- cubic TiCuCoAl (F4̄3m), at the lattice parameters of TiIrCoAl: HSE06 hybrid DFT density of states within about 0.2 eV of the Fermi level 0.320 states/eV per atom, spin polarisation near the Fermi level -37.09 %, largest spin moment on one atom 1.851 μB
- tetragonal Co₂HfSi₂ (I4/mmm): DFT-LDA density of states within about 0.2 eV of the Fermi level 0.500 states/eV per atom
- tetragonal Ni₂CuSn (I4/mmm), -1% biaxial strain parallel to (001): SCAN+rVV10 density of states within about 0.2 eV of the Fermi level 0.470 states/eV per atom, mean Fermi velocity 5.756 10⁵ m/s, energy relative to the unstrained cell 1.588 meV/atom, mean in-plane stress, positive in tension -2.215 GPa
- rock-salt zirconium mononitride (Fm3̄m), [001] axis strained by +2.4%, remaining dimensions unchanged: HSEsol density of states within about 0.2 eV of the Fermi level 0.280 states/eV per atom, mean Fermi velocity 11.80 10⁵ m/s, energy relative to the unstrained cell 12.44 meV/atom, uniaxial stress, positive in tension 13.11 GPa
- tetragonal Ba₅In (P4/mmm), +2.4% biaxial strain parallel to (100): r2SCAN meta-GGA density of states within about 0.2 eV of the Fermi level 1.429 states/eV per atom, energy relative to the unstrained cell 4.816 meV/atom, mean in-plane stress, positive in tension 0.572 GPa
- trigonal TiSnTaSe₆ (P3m1): vdW-DF-C09 density of states within about 0.2 eV of the Fermi level 0.338 states/eV per atom
- MgYAu2Cd2 (P-3m1), +0.5% biaxial strain in the (0001) plane: HSE12 density of states within about 0.2 eV of the Fermi level 0.371 states/eV per atom, energy relative to the unstrained cell 0.623 meV/atom, mean in-plane stress, positive in tension 1.001 GPa
- cubic Y₂CuIn (Fm3̄m): r2SCAN meta-GGA density of states within about 0.2 eV of the Fermi level 0.649 states/eV per atom, mean Fermi velocity 3.124 10⁵ m/s
- LuScSe2 (R3m): HSE06 hybrid DFT density of states within about 0.2 eV of the Fermi level 0.225 states/eV per atom, mean Fermi velocity 3.272 10⁵ m/s
- orthorhombic IST (In₃SbTe₂) (Immm), at 1.5 GPa: vdW-DF2 density of states within about 0.2 eV of the Fermi level 0.376 states/eV per atom
- HfZr2N (C2), +1% uniaxial strain along [100]: DFT (PBEsol) density of states within about 0.2 eV of the Fermi level 0.602 states/eV per atom, energy relative to the unstrained cell 0.951 meV/atom, uniaxial stress, positive in tension 1.730 GPa
- rhombohedral InSi₂ (R3̄m): r2SCAN+SOC density of states within about 0.2 eV of the Fermi level 0.240 states/eV per atom, mean Fermi velocity 12.33 10⁵ m/s
- monoclinic iron chromium sulfide (FeCr₂S₄) (C2/m), -2.4% biaxial strain parallel to (001): optB88-vdW density of states within about 0.2 eV of the Fermi level 0.675 states/eV per atom
- trigonal Mg₂ZnTe₃ (P3̄m1): r2SCAN meta-GGA density of states within about 0.2 eV of the Fermi level 0.125 states/eV per atom
- cubic Si₄C₃Ge (P4̄3m), -1.5% biaxial strain parallel to (001): HSE06 hybrid DFT (remark: doubtful: the k-mesh, or the interpolation on it, may be too coarse) density of states within about 0.2 eV of the Fermi level 0.068 states/eV per atom
- orthorhombic Ca₂ScC₃ (Immm): MS1 density of states within about 0.2 eV of the Fermi level 0.316 states/eV per atom
- cubic AuCu (Pm3̄m): HSE06 hybrid DFT density of states within about 0.2 eV of the Fermi level 0.230 states/eV per atom
- tetragonal YTiN (P4/nmm): rSCAN density of states within about 0.2 eV of the Fermi level 0.701 states/eV per atom
- cubic PtAg₃ (Pm3̄m), +2% [001] uniaxial strain: WC density of states within about 0.2 eV of the Fermi level 0.330 states/eV per atom, mean Fermi velocity 8.644 10⁵ m/s, energy relative to the unstrained cell 1.063 meV/atom, uniaxial stress, positive in tension 1.235 GPa
- A15 Cr₃Ge: v2-sregTM density of states within about 0.2 eV of the Fermi level 0.772 states/eV per atom
- rhombohedral Pb₂Si₃Ge₅ (R3m): r2SCAN meta-GGA density of states within about 0.2 eV of the Fermi level 0.104 states/eV per atom
- YCu5Te (P4/mmm), on the lattice of YPd5Te: HSE06 hybrid DFT density of states within about 0.2 eV of the Fermi level 0.392 states/eV per atom
- hexagonal NbIr₃ (P6₃/mmc): HSE06 hybrid DFT density of states within about 0.2 eV of the Fermi level 0.275 states/eV per atom
- orthorhombic TiMoRuPt (Pmmm): r2SCAN meta-GGA density of states within about 0.2 eV of the Fermi level 0.945 states/eV per atom, mean Fermi velocity 4.684 10⁵ m/s, Drude plasma energy (mean over directions) 6.746 eV, resistivity times mean free path, ρλ (mean over directions) 6.089 10⁻¹⁶ Ω m²
- monoclinic ScMo₅ (C2/m), at 6 GPa: r2SCAN+D3(BJ) density of states within about 0.2 eV of the Fermi level 0.624 states/eV per atom
- trigonal HfTaNb (P3m1): HSE06 hybrid DFT density of states within about 0.2 eV of the Fermi level 0.994 states/eV per atom, mean Fermi velocity 3.551 10⁵ m/s
- orthorhombic MoWB (Cmcm): TM density of states within about 0.2 eV of the Fermi level 0.418 states/eV per atom
- tetragonal Ba₂Cu₂MnO₂Se₂ (I4/mmm): DFT-LDA density of states within about 0.2 eV of the Fermi level 0.394 states/eV per atom, spin polarisation near the Fermi level -83.62 %, largest spin moment on one atom 3.821 μB
- cubic NbCo₄Al (F4̄3m), [001] axis strained by +1.5%, remaining dimensions unchanged: DFT (PBEsol) density of states within about 0.2 eV of the Fermi level 1.253 states/eV per atom, energy relative to the unstrained cell 2.836 meV/atom, uniaxial stress, positive in tension 4.966 GPa
- SrSnAs (Cmcm): optB86b-vdW (remark: doubtful) density of states within about 0.2 eV of the Fermi level 0.383 states/eV per atom
- orthorhombic Nb₂Ni (Fmmm): mBEEF density of states within about 0.2 eV of the Fermi level 0.784 states/eV per atom, mean Fermi velocity 4.758 10⁵ m/s
- hexagonal Ta₄Cr₃ (P6/mmm), +3.6% [0001] uniaxial strain: r2SCAN meta-GGA density of states within about 0.2 eV of the Fermi level 0.760 states/eV per atom, energy relative to the unstrained cell 19.48 meV/atom, uniaxial stress, positive in tension 10.92 GPa